crystal & case & functional & remark & C_Q (e²qQ/h) of ¹⁷O [MHz] & EFG asymmetry parameter η \\
\hline
a-InGaZnO4 (cooling rate 3 K/ps) & O atom (bonded to 2 Ga and 1 Zn; 3.49 Å from the defect) at interstitial H (charge +1; as a hydroxyl; nearest metals In at 2.3 Å, Zn at 2.4 Å, Zn at 2.4 Å, Ga at 2.7 Å and In at 2.8 Å) & r2SCAN meta-GGA & such values missed their lab check; a learned potential made the glass; includes a lasting rearrangement of the glass & 4.64 & 0.89 \\